| compound | functional | minimum atom–atom distance between film and substrate [angstrom] | interface dipole [eV] |
|---|---|---|---|
| film of YPd3(100) on Pb2ZrTiO6(110) [perovskite (100)] | r2SCAN+rVV10 | 2.36 | 1.01 |
| film of CoPt(100) on cubic GaN(110) | r2SCAN+rVV10 | 1.91 | -0.328 |
| film of MgAu(100) on PbBrF(001) | r2SCAN+rVV10 | 2.59 | -0.979 |
| C2/m NbAs2(001) on Pm-3m Ca3BiN(110), fit 2 | r2SCAN+rVV10 | 2.81 | 3.03 |